Calculated properties

* MgP4 (space group P41212): r²SCAN effective mass of electrons in the (001) plane 1.3 m_e, conduction-band effective mass along c 1.0 m_e
* Na4Pd3IrO8 (space group C2/m): r²SCAN theoretical VBM-to-CBM gap of the insulating spin channel 0.81 eV
* Rb3CaMg2F9 (space group P-3m1): r²SCAN energy separation between the two highest valence bands 0.00 eV
* US2Cl2 (space group C2/m): r2SCAN+rVV10 magnitude of the U spin magnetic moment with spin-orbit coupling 1.80 Bohr magnetons